Calculated properties

orthorhombic PdNi (#63), spins alternating (100) planes by mBEEF → net magnetization 0.00 Bohr magnetons per atom